First-principles data

- Si(100)-(2×1), with one H on each dimer atom, reaction Si-H* + Hacac → Si-acac* + H2 (Hacac = acetylacetone (enol)), 1.18 nm² cell, gas at 10 Pa: transition-state theory on HSE06-D3(BJ)//r2SCAN+rVV10 (remark: r2SCAN+rVV10 missed its lab check on sticking probabilities; a higher saddle may lie on the way) log10 of the net rate per site in s⁻¹ at 150 °C, ignoring competing reactions -11.6, log10 of the net rate per site in s⁻¹ at 250 °C, ignoring competing reactions -9.5, log10 of the net rate per site in s⁻¹ at 350 °C, ignoring competing reactions -8.0, log10 of the net rate per site in s⁻¹ at 450 °C, ignoring competing reactions -6.9
- amorphous MoO3 surface bearing 4.1 OH groups per square nanometer, a model of the native oxide on Mo metal, MoCl5 adsorbed on a full inhibitor layer of aniline (bound by aniline + OH* → C6H6N* + H2O; 2.7 per nm²), lateral cell area: 1.46 nm²: transition-state theory on r2SCAN+rVV10 (remark: not checked against measurements; one patch of a glass that a learned potential made; with estimated vibrations) Arrhenius activation energy for molecular desorption (400 °C) 1.02 eV, log10 of the prefactor of molecular desorption in s⁻¹ at 400 °C 17.4, log10 of the rate constant for non-dissociative desorption in s⁻¹ at 250 °C 7.5, log10 of the rate constant for non-dissociative desorption in s⁻¹ at 400 °C 9.7, log10 of the rate constant for non-dissociative desorption in s⁻¹ at 550 °C 11.1
- amorphous 2:1:3 indium-gallium-zinc oxide, hydroxyl's H at interstitial H (charge -1; with two electrons trapped on metals): LAK on r2SCAN geometries (remark: such values missed their lab check, which had only other elements; a learned potential made the glass; most sites may ionize in a larger cell; most sites include a lasting rearrangement of the glass; most sites are probably less stable than at charge +1) site-averaged ²H NMR quadrupolar coupling magnitude C_Q (8 sites) 0.199 MHz, min abs(C_Q) for ²H over 8 sites 0.082 MHz, ²H C_Q magnitude (max. of 8 sites) 0.283 MHz, site-to-site variation in the absolute ²H quadrupole coupling constant C_Q (1σ, 8 sites) 0.084 MHz
- the gas-phase dissociative ionization e⁻ + BMe(OEt) → BMe + OEt⁺ (rearranged) + 2 e⁻: CCSD(T)//ωB97X-D3(BJ) (remark: not checked against measurements) 0 K thermochemical threshold energy 10.91 eV
- MoHBr3 adsorbed on Mo(110): RPBE//rev-vdW-DF2 (remark: the same calculation in rev-vdW-DF2 missed its lab check; some starts fell apart, so it may be short-lived) formation energy E_f with respect to solid molybdenum and gaseous HBr and H2 -4.19 eV
- AlN (aluminum nitride), nitrogen-on-aluminum antisite (N(Al)), μ_tot(q = +2) = 0 μB, μ_tot(q = +1) = 1 μB: r2SCAN + one-dimensional multiphonon theory with HSE06 coupling (remark: the carrier changes its orbital on the way; such values missed their lab check badly, and real capture can be far faster) direct nonradiative multiphonon hole capture cross section at room temperature, initial charge state +1 5.7e-18 cm²
- bare C54-TiSi2(001), tetrakis(dimethylamido)hafnium adsorbed on a full inhibitor layer of acetylacetone (enol) (bound by Hacac → C5H7O2* + H*; 2.6 per nm²), 1.57 nm² cell: rev-vdW-DF2//r2SCAN+rVV10 (remark: not checked against measurements; the slab has a lower form) adsorption energy for molecular (undissociated) adsorption, negative if favorable -0.50 eV
- cerium-doped tetragonal-phase Hf0.5Zr0.5O2 (P42/nmc), doping level 6.25% of cation sites, epitaxially strained to the (111) plane of the polar phase at 0% biaxial strain, in its own lowest-energy orientation, single Hf15Zr15Ce2O64 SQS: DFT (LDA) (remark: not checked against measurements) pseudocubic lattice parameter, shortest axis 5.038 angstrom, second-longest pseudocubic lattice parameter 5.046 angstrom, largest pseudocubic lattice parameter 5.138 angstrom
- adsorbed SiCl3CH3 on the Ni-terminated (100) surface of δ-Ni2Si (axis convention b < a < c): rev-vdW-DF2 d_min(Cl–Ni), adsorbate Cl to surface Ni 2.33 angstrom, C-H bond length of the adsorbed species 1.10 angstrom, C-Si bond length of the adsorbed species 1.84 angstrom, maximum Si–Cl bond distance in the adsorbate 2.09 angstrom
- Al3Sc (space group Pm-3m), free-standing 1.68 nm diameter [111] nanowire, 92 atoms per repeat, as Al69Sc23: RPBE on rescaled r2SCAN geometries (remark: this method missed its lab check on elements' work functions) Φ 3.73 eV
- hydroxylated MgO(111), with 13.1 bridging OH per nm², after adsorbing 4.4 HF per nm², removal of one surface atom as MgF2(g), 0.92 nm² cell: HSE06//r2SCAN+rVV10 (remark: not checked against measurements; a rebuilt layer, which a real surface needn't reach; an upper bound) energy required for removal at the least strongly held site found, any ligands being taken from the surface 7.00 eV
- MoP (space group P-6m2), free-standing 0.8 nm thick (0001) film, 5 atomic layers, both faces Mo-terminated, with 5.5 Cl atoms/nm² adsorbed in an ordered layer on the top face, 300 K, current along [1-100]: PBEsol + non-self-consistent spin-orbit coupling on rescaled r2SCAN geometries (remark: not checked against measurements; the adsorbed atoms are so close that they probably repel and overlap; for the clean film: functionals differ widely on its moments) G_bal/G_bal,clean along the same crystal direction 0.725
- gas-phase ion-pair formation e⁻ + AlMe2(NMe2) → AlMe2⁺ + NMe2⁻ + e⁻: ωB97M-V//ωB97X-D3(BJ) (remark: not checked against measurements) 0 K thermochemical threshold energy 9.67 eV
- Rh(CH2CHCH2)(CO)2* dissociation to Rh(CH2CHCH)(CO)2* + H* on Si-terminated RhSi(011), a MnP-type structure indexed with b < a < c: rev-vdW-DF2 (remark: a lower path, on which other bonds change too, may exist) breaking C-H bond distance at the TS 1.58 angstrom, ν_imag of the transition state (magnitude, slab frozen) 952 1/cm, total net Bader charge of the adsorbed species in the TS geometry -0.97 e, ZPE difference between transition state and initial state -0.22 eV
- TiN(001)/a-HfO2/TiN(001) MIM structure with 5.2 added oxygen atoms per nm², Hf atom (bonded to 7 O at 2.04 to 2.35 Å; 2.8 Å from the defect's centre; 3.5 Å into the amorphous HfO2 from the electrode's outer plane) at H on O's site (2.6 Å into the amorphous HfO2 from the electrode's outer plane) in a stack: PBEsol ΔSCF on r2SCAN geometries (remark: atoms' shifts narrowly missed their lab check; one small model of the interface; the stack has a lower, rebuilt form; atoms move off their sites; a final state screened by an electron from the metal, up to 1 eV under the poorly screened one; the shift's zero is unsure by a few tenths of an eV; the frozen core made Hf's shifts 21% too large in test molecules) Hf 4f CLS vs. the mean BE 3–5.5 Å from the metal in defect-free a-HfO2 0.48 eV, initial-state term of ΔE_B(Hf 4f) relative to the mean E_B at 3–5.5 Å from the metal in defect-free amorphous HfO2 0.67 eV, final-state (screening) contribution to the Hf 4f binding-energy shift with respect to the mean peak position 3–5.5 Å from the metal in amorphous HfO2 without the defect -0.19 eV
- monoclinic hafnium oxide, iron atom occupying a hafnium lattice site (Fe(Hf)), μ_tot(q = 0) = 4 μB, μ_tot(q = -1) = 5 μB: DFT-r2SCAN (remark: the spin is unsure; from an extrapolated curve; such barriers missed their lab check, and real ones can be far lower) Marcus barrier for electron capture in charge state 0 2.37 eV
- single oxygen vacancy with 2 extra H near the amorphous SiO2/amorphous InGaZnO4 heterointerface (model 2), 3.2 Å deep in a-InGaZnO4, measured from interface 1: DFT-HSE06 (remark: one site in one model; a nearby site is lower; a lower state of another sort isn't counted; a lower structure may be missing; the passivant doesn't stay bonded at the defect; binding against interstitial H probably comes from the glass's unlike sites, not an attraction; the defect moves or rebonds away from this site; an unsure charge correction; its depth differs with its charge; not checked against measurements) E_B (bound if positive) relative to 2 separate interstitial H atoms at 5.0 Å in a-InGaZnO4, for E_F = E_midgap(a-InGaZnO4) 1.29 eV
- alpha-AlF3 (01-12) slab with one surplus AlF3 formula unit on the surface, reaction Al(NMe2)3* → Al(NMe2)3(g) at the added Al atom (originally bonded to 5 F), lateral cell area of 1.92 nm²: ωB97M-V//r2SCAN+rVV10 (remark: not checked against measurements) energy required for desorption of the etch product 4.14 eV
- Cl transfer from adsorbed cyclo[C(CH2CH3)(SiCl)CHCHCHCH] to the Si-terminated IrSi(011) surface (indexed with b < a < c) to form adsorbed cyclo[C(CH2CH3)(Si)CHCHCHCH]: optB88-vdW//rev-vdW-DF2 (remark: not checked against measurements) reaction energy relative to isolated adsorbed species, without coadsorbate interactions -0.01 eV
- InP (indium phosphide) (space group F-43m, no. 216), constant hydrostatic P = −2 GPa, (111)[11-2] shear, other σ_ij relaxed, stress and strain referenced to the state under P alone: DFT-r2SCAN (remark: on a coarse k-mesh that may miss the band edges) energy gap E_g at the strain of maximum r2SCAN stress 0.00 eV
- free-standing (100)-cut membrane of rutile-structured TiO2 (P42/mnm) comprising 6 cationic layers, pristine surfaces, 2D lattice optimized, areas of the initial as-cut cell: one-shot HSE06 on r2SCAN+rVV10 orbitals and geometries (remark: this method missed its lab check; the k-mesh can miss a band edge) bulk-referenced ionization potential (average of the two surfaces) 8.43 eV
- dissociation of adsorbed SiCl2F into adsorbed SiCl2 and F on the Co/Si-terminated CoSi(100) surface: harmonic transition-state theory on optB88-vdW//rev-vdW-DF2 (remark: the same calculation in rev-vdW-DF2 missed its lab check on barriers) 200 °C forward rate constant, log10(k/s⁻¹) 7.3, 300 °C forward rate constant, log10(k/s⁻¹) 8.5, 400 °C forward rate constant, log10(k/s⁻¹) 9.3, log10 of the reverse rate coefficient in s⁻¹ per surface site at 300 °C, for unit coverages of the reacting species 13.1
- amorphous 5:1:3 indium-gallium-zinc oxide, In atom (bonded to 6 O; 2.58 Å from the defect) at an O vacancy holding two H (charge +2; as one H on metal and a hydroxyl; the missing O was bonded to 3 In and 1 Zn; nearest metals In at 2.0 Å, In at 2.5 Å, In at 2.6 Å, Zn at 2.6 Å and In at 3.6 Å): LAK on r2SCAN geometries (remark: such values missed their lab check, which had only other elements; a learned potential made the glass) ¹¹⁵In NQCC (C_Q) -132 MHz
- perovskite SrHfO3 with 1 Hf substituting for Sr and 1 Sr vacancy per 8 formula units, stress-free orthorhombic cell (Pmm2), most stable ordering examined: r2SCAN+rVV10 (remark: not checked against measurements) fraction of O character at the top of the valence band 0.96, Hf contribution to the conduction band minimum 0.79, Sr contribution to the conduction band minimum 0.14, O contribution to the conduction band minimum 0.07
- gas-phase reaction MoO2Br2 + cyclo[NHSiH2NHSiH2] → MoO2(cyclo[NSiH2NHSiH2])Br + HBr, second reactant: a molecular model of a silazane ring of two Si; surface modeled: silicon nitride: ωB97M-V//ωB97X-D3(BJ) Eckart tunneling coefficient of the highest-lying transition state at 100 °C 1.4, Eckart tunneling coefficient of the highest-lying transition state at 200 °C 1.2, Eckart tunneling coefficient of the highest-lying transition state at 300 °C 1.2, Eckart tunneling coefficient of the highest-lying transition state at 400 °C 1.1
- gas-phase dissociative ionization e⁻ + BCl(OMe) → BCl⁺ + OCH3 + 2 e⁻: B2GP-PLYP-D3(BJ)//ωB97X-D3(BJ) (remark: not checked against measurements) 0 K thermochemical threshold energy 13.99 eV
- an O vacancy in amorphous In-Zn oxide (In:Zn = 5:1), 174-atom sample no. 1, Fermi level at the conduction band minimum, against ½O2: DFT-r2SCAN (remark: a learned potential made the glass; not checked against measurements) E_form,min + E_mig (long-range), charge +2 2.27 eV
- a-InZnO (In:Zn = 1:5), Zn atom (bonded to 4 O; 3.89 Å from the defect) at an O vacancy holding one H (charge +1; as H on metal; the missing O was bonded to 4 Zn; nearest metals Zn at 2.0 Å, Zn at 2.1 Å, Zn at 2.2 Å, Zn at 2.6 Å and Zn at 3.6 Å): DFT-r2SCAN (remark: such values missed their lab check; a learned potential made the glass; includes a lasting rearrangement of the glass) C_Q (e²qQ/h) of ⁶⁷Zn -23.8 MHz, η_Q 0.12
- W (tungsten) (space group Im-3m, no. 229), substitutional Sc on the W site at the 1/2⟨111⟩ screw dislocation, b = 1/2⟨111⟩, line direction ⟨111⟩, defect spacing of 8.2 Å along the line: DFT-PBEsol Sc nearest-neighbour distance in bulk 2.77 angstrom, Löwdin partial charge of Sc in bulk material 0.16 e
- the gas-phase dissociation MoF5(SMe) → MoF5 + SMe: B2GP-PLYP-D3(BJ)//ωB97X-D3(BJ) (remark: not checked against measurements) bond dissociation energy (BDE) at 0 K 1.62 eV
- GaAs (gallium arsenide) (space group F-43m, no. 216), ordered Al-for-Ga substitution (1 per 8 Ga sites), neutral Ga7AlAs8 supercell, space group F-43m: RPBE mean lattice parameter ⟨a⟩ (host-cell basis) 5.800 angstrom
- SiICH3* → CH3* + SiI* on Si-terminated PtSi(011) (b < a < c): rev-vdW-DF2 breaking C-Si bond distance at the TS 2.19 angstrom, ν_imag of the transition state (magnitude, slab frozen) 262 1/cm, total net Bader charge of the adsorbed species in the TS geometry 0.05 e, ZPE difference between transition state and initial state -0.05 eV